Simulation summary

r²SCAN run on B3CuNb3 in Cmcm, orthorhombic finished: theoretical density = 7.80 g/cc, energy above the convex hull of competing phases = 101 meV per atom, cohesive energy (E_coh) = 6.59 eV/atom, total density of states (TDOS) at E_F = 0.26 per eV per atom
PBEsol run on Cd3InS4 in I-42m, tetragonal finished: theoretical density = 4.67 g/cc, total density of states (TDOS) at E_F = 0.36 per eV per atom
r2SCAN+U run on Nb3VO5 in P-1 finished: theoretical density = 6.16 g/cc, energy above the convex hull of competing phases = 154 meV per atom, total density of states (TDOS) at E_F = 0.08 per eV per atom
r²SCAN run on diiridium phosphide (Ir2P) in Fm-3m, cubic finished: theoretical density = 16.16 g/cc, energy above the convex hull of competing phases = -61 meV per atom, cohesive energy (E_coh) = 6.35 eV/atom, total density of states (TDOS) at E_F = 0.25 per eV per atom [expt.: density 16.163 g/cm³ (x-ray)]
r2SCAN+rVV10 run on Bi9Te in Pmma, orthorhombic finished: theoretical density = 9.63 g/cc, energy above the convex hull of competing phases = 47 meV per atom, cohesive energy (E_coh) = 2.54 eV/atom, total density of states (TDOS) at E_F = 0.34 per eV per atom
r²SCAN run on ScZrPt6 in Fm-3m finished: theoretical density = 16.95 g/cc, cohesive energy (E_coh) = 6.61 eV/atom, total density of states (TDOS) at E_F = 0.416 per eV per atom
r²SCAN run on GaO8TaZr2 in P-1, triclinic finished: theoretical density = 7.09 g/cc, energy above the convex hull of competing phases = 65 meV per atom, cohesive energy (E_coh) = 6.89 eV/atom
r²SCAN run on P4PdSi3 in P-43m, cubic finished: theoretical density = 3.57 g/cc, cohesive energy (E_coh) = 4.15 eV/atom